Calculated properties

Crystal	Case	Theory	Remark	ΔE_seg from the slab center, negative if favorable [eV per Zn]
a free-standing (001) film of 6 cation layers cut from monoclinic (P21/c) Hf0.5Zr0.5O2	Hf and Zr in alternate planes, 2×1 cell, bare, doped with 1 Zn for Hf and 1 O vacancy per 53 Å² cell, dopants in the second cation layer at the face with the lower vacuum level before doping	one-shot HSE06 on r2SCAN+rVV10 orbitals and geometries	the same calculation in r2SCAN+rVV10 missed its lab check	-0.735